r²SCAN gives the (010) facet of Al2Fe3Si3 (P-1) (top layer Si, then Al, from the bulk band edges) an E_vac − E_VBM of 4.7 eV.
HSE gives the (001) facet of Ca2N2Ni (I4/mmm) (top layer Ca, then N, from the bulk band edges) an E_vac − E_VBM of 3.5 eV.
r²SCAN gives the (01-12) facet of Co2Sn3Te3 (R-3) (top layer 2 Sn, then 2 Te, from the bulk band edges) an E_vac − E_VBM of 4.8 eV.
HSE predicts that the (010) facet of AuS4V2 (Imm2) (top layer Au, then 2 S, from the bulk band edges) has an E_vac − E_VBM of 5.0 eV.
r²SCAN gives the (110) surface of Zn2GeSiAs4 (I-4) (ending in ZnGeAs2 over ZnSiAs2, from the bulk band edges) an E_vac − E_VBM of 5.1 eV.
r2SCAN+rVV10 gives the (001) facet of LiNbRb2S4 (P-1) (top layer Rb, then S, from the bulk band edges) an E_vac − E_VBM of 4.7 eV.
HSE gives the (001) facet of In3Ru (P42/mnm) (top layer RuIn, then In, from the bulk band edges) an E_vac − E_VBM of 4.4 eV.
HSE predicts that the (10-1) surface of Mn(PO4)F (P-1) (ending in O over PO, from the bulk band edges) has an E_vac − E_VBM of 8.8 eV.